- Nb₂PdSi₂(100) surface (P4/mbm), 15.9 Å film: r2SCAN+SOC vacuum work function 3.8 eV